Calculated properties

According to r²SCAN+rVV10, a 4-atom Nb cluster on bare GaAs(110) (remark: this method missed its lab check; reactions weren't searched for, so a lower one may exist) has a ΔE (surface-bond-breaking vs lowest-energy intact configuration) of -2.38 eV.
At the DFT (PBEsol) level, a supported Rh_6 cluster on the θ-TaN(0001) surface with a complete NH layer in the next N positions (remark: an idealized termination; the same calculation in r2SCAN+rVV10 missed its lab check; reactions weren't searched for, so a lower one may exist) shows a ΔE (surface-bond-breaking vs lowest-energy intact configuration) of -2.20 eV.
According to r²SCAN+rVV10, a 3-atom Re cluster on monolayer 1T-PtSe2 (remark: this method missed its lab check; reactions weren't searched for, so a lower one may exist) has a ΔE (surface-bond-breaking vs lowest-energy intact configuration) of -5.17 eV.
According to r²SCAN+rVV10, Mn cluster with 3 atoms on Al(111) (remark: this method missed its lab check; reactions weren't searched for, so a lower one may exist) has a ΔE (surface-bond-breaking vs lowest-energy intact configuration) of -0.03 eV.
According to r²SCAN+rVV10, a 3-atom Mg cluster on bare C54-TiSi2(001) (remark: the thin slab distorts; the surface is metastable, as it has a lower form; this method missed its lab check; reactions weren't searched for, so a lower one may exist) has a ΔE (surface-bond-breaking vs lowest-energy intact configuration) of -0.35 eV.
According to DFT (PBEsol), a 4-atom Mg cluster on bare RuO2(110) (remark: the slab's magnetism may be an artefact; the same calculation in r2SCAN+rVV10 missed its lab check; reactions weren't searched for, so a lower one may exist) has a ΔE (surface-bond-breaking vs lowest-energy intact configuration) of -0.80 eV.